First-principles data

With HSE06 hybrid DFT, we obtain for monoclinic Bi$_{4}$P$_{3}$Se (Pm, no. 6) (remark: doubtful: it relaxed to a cell whose proportions differ from the given one's by over 8%) a lowest optical phonon frequency at Γ (imaginary shown as negative) of 39.75 1/cm.

Calculations on orthorhombic Y$_{2}$Ni$_{3}$ (Cmce, no. 64) with DFT (PBEsol) yield a lowest optical phonon frequency at Γ (imaginary shown as negative) of 70.61 1/cm.

Calculations on orthorhombic MnFe$_{6}$Co (Pmm2, no. 25) with MEAM (force field) yield a lowest optical phonon frequency at Γ (imaginary shown as negative) of 72.84 1/cm.

Calculations on triclinic C$_{18}$H$_{4}$F$_{4}$N$_{4}$Te$_{4}$ (P$\bar{1}$, no. 2) with rVV10 yield a lowest optical phonon frequency at Γ (imaginary shown as negative) of 27.57 1/cm.

With DFT (PBEsol), we obtain for monoclinic MnReB$_{8}$ (P2/m, no. 10) a lowest optical phonon frequency at Γ (imaginary shown as negative) of 235.2 1/cm.

Calculations on K2HgTiSe4 (I-42m) with DFT (PBEsol) yield a lowest optical phonon frequency at Γ (imaginary shown as negative) of 42.32 1/cm, a mean electronic dielectric constant ε$_{∞}$ of 6.758 and a static refractive index n(0) averaged over directions of 2.600.

With MACE-MPA-0 (machine-learned potential), we obtain for orthorhombic MnPd$_{2}$ (Cmcm, no. 63) (remark: not the ground state) a lowest optical phonon frequency at Γ (imaginary shown as negative) of 15.11 1/cm.

Calculations on orthorhombic NpPt (Cmcm, no. 63) (+2% biaxial strain in the (001) plane) with DFT (PBEsol) yield a lowest optical phonon frequency at Γ (imaginary shown as negative) of 47.68 1/cm.

Calculations on TiPt7 (P-6m2) with DFT (PBEsol) yield a lowest optical phonon frequency at Γ (imaginary shown as negative) of 46.15 1/cm.

With SevenNet-l3i5 (machine-learned potential), we obtain for rhombohedral Cs$_{2}$SrS$_{2}$O$_{8}$ (R$\bar{3}$m, no. 166) a lowest optical phonon frequency at Γ (imaginary shown as negative) of -48.57 1/cm.

Calculations on monoclinic Pb$_{5}$SnS$_{5}$Se (Pm, no. 6) with PET-MAD-S 1.6 (machine-learned potential) yield a lowest optical phonon frequency at Γ (imaginary shown as negative) of 28.03 1/cm.

Calculations on trigonal Cd$_{5}$ZnS$_{5}$Te (P3m1, no. 156) with DFT (PBEsol) yield a lowest optical phonon frequency at Γ (imaginary shown as negative) of 19.79 1/cm.

Calculations on tetragonal Hg$_{2}$Mg$_{3}$S$_{4}$Se (I$\bar{4}$m2, no. 119) with PET-MAD-S 1.6 (machine-learned potential) yield a lowest optical phonon frequency at Γ (imaginary shown as negative) of 25.49 1/cm.

With SevenNet-l3i5 (machine-learned potential), we obtain for Mg6S2SeTe3 (P3m1) a lowest optical phonon frequency at Γ (imaginary shown as negative) of 28.86 1/cm.

Calculations on cubic USi$_{3}$ (uranium trisilicide) (Pm$\bar{3}$m, no. 221) (+1.5% biaxial strain in the (001) plane) with DFT (PBEsol) yield a lowest optical phonon frequency at Γ (imaginary shown as negative) of 176.5 1/cm.

With PET-MAD-S 1.6 (machine-learned potential), we obtain for orthorhombic Ca$_{2}$PtPdPb$_{4}$ (Amm2, no. 38) (remark: doubtful: it relaxed to a cell whose proportions differ from the given one's by over 8%) a lowest optical phonon frequency at Γ (imaginary shown as negative) of 42.95 1/cm.

Calculations on tetragonal CaLaFe$_{4}$Pb$_{4}$ (P4/mmm, no. 123) with DFT (PBEsol) yield a lowest optical phonon frequency at Γ (imaginary shown as negative) of -62.11 1/cm.

With DFT (PBEsol), we obtain for orthorhombic CaLaAlSn (Amm2, no. 38) a lowest optical phonon frequency at Γ (imaginary shown as negative) of 106.2 1/cm.

Calculations on cubic Ba$_{2}$IrPtSe$_{6}$ (Fm$\bar{3}$m, no. 225) with MACE-MPA-0 (machine-learned potential) yield a lowest optical phonon frequency at Γ (imaginary shown as negative) of -125.9 1/cm.

Calculations on Cu3HgZn (C2/c) with DFT (PBEsol) yield a lowest optical phonon frequency at Γ (imaginary shown as negative) of 40.07 1/cm.

Calculations on Ir2Ga2Sn (P-3m1) with HSE06 hybrid DFT yield a lowest optical phonon frequency at Γ (imaginary shown as negative) of 87.44 1/cm.

Calculations on monoclinic YAgTe$_{2}$ (C2/m, no. 12) with PET-OMAD-S (machine-learned potential) yield a lowest optical phonon frequency at Γ (imaginary shown as negative) of 41.41 1/cm.

With DFT (PBEsol), we obtain for tetragonal CrZrNbN$_{3}$ (I4mm, no. 107) a lowest optical phonon frequency at Γ (imaginary shown as negative) of 117.5 1/cm.

Calculations on tetragonal YRu$_{2}$AsP (I4mm, no. 107) with PET-OMat-S (machine-learned potential) yield a lowest optical phonon frequency at Γ (imaginary shown as negative) of 105.9 1/cm.

Calculations on tetragonal HfNbCoSi$_{2}$ (I$\bar{4}$m2, no. 119) with r2SCAN meta-GGA yield a lowest optical phonon frequency at Γ (imaginary shown as negative) of -149.0 1/cm.

With DFT (PBEsol), we obtain for orthorhombic MnFe$_{3}$PtCo (Pmm2, no. 25) (remark: doubtful) a lowest optical phonon frequency at Γ (imaginary shown as negative) of 86.83 1/cm.

Calculations on tetragonal Sr$_{4}$Sb$_{2}$Se (I4/mmm, no. 139) with vdW-DF2 yield a lowest optical phonon frequency at Γ (imaginary shown as negative) of -42.31 1/cm.

Calculations on tetragonal TlPb$_{2}$F$_{5}$ (I4/mmm, no. 139) with rev-vdW-DF2 yield a lowest optical phonon frequency at Γ (imaginary shown as negative) of 34.41 1/cm.

Calculations on tetragonal Pt$_{2}$AuAl (P4/mmm, no. 123) with EAM (force field) (remark: doubtful: it relaxed to a cell whose proportions differ from the given one's by over 8%) yield a lowest optical phonon frequency at Γ (imaginary shown as negative) of 61.75 1/cm.

With DFT (PBEsol), we obtain for PdIrSi2 (P4mm) a lowest optical phonon frequency at Γ (imaginary shown as negative) of 124.2 1/cm, an optical reflectivity at a wavelength of 589 nm of 46.30 %, a refractive index n (λ = 589 nm) of 3.969, an imaginary refractive index (589 nm) of 2.208, a refractive index n (λ = 193 nm) of 2.154 and an imaginary refractive index (193 nm) of 2.225.

Calculations on rhombohedral SrSiF (R$\bar{3}$m, no. 166) with SevenNet-l3i5 (machine-learned potential) yield a lowest optical phonon frequency at Γ (imaginary shown as negative) of 81.88 1/cm.

With PET-OMat-S (machine-learned potential), we obtain for tetragonal Ba$_{2}$Pd$_{4}$Sn$_{3}$Bi (P$\bar{4}$m2, no. 115) a lowest optical phonon frequency at Γ (imaginary shown as negative) of -34.52 1/cm.